O vacancy with 2 N in place of 2 O beside it near the interface of amorphous SiO$_2$ on amorphous InGaZnO$_4$, 3.3 Å into the a-InGaZnO$_4$ from interface 1; r2SCAN (remark: one site in one model; shallow levels aren't counted; includes a wider rearrangement of the stack; a more oxidized form may be more stable); equilibrium trap charge state with E$_F$ at E$_v$ of a-InGaZnO$_4$: 6 e; equilibrium charge state at E$_F$ = E$_C$ in a-InGaZnO$_4$: 0.00 e
Ga_Hf near the a-HfO$_2$/a-InGaZnO$_4$ interface, site in the amorphous HfO$_2$ film, 0.6 Å off interface 2, CN = 8 (O); HISS (remark: one site in one model; shallow levels aren't counted); equilibrium trap charge state with E$_F$ at E$_v$ of a-InGaZnO$_4$: 1 e; equilibrium charge state at E$_F$ = E$_C$ in a-InGaZnO$_4$: -1 e